Computed values

Formula & System & Theory & Remark & Quadrupole coupling C_Q of ¹⁷O [MHz] \\
\hline
amorphous InGaZnO4 of low density (5.53 g/cm³) & O atom (bonded to 1 In, 1 Ga and 1 Zn at 1.82 to 2.09 Å), defect-free, quenched sample 5 & r2SCAN with semicore states & such values missed their lab check; a learned potential made the glass & 4.17 \\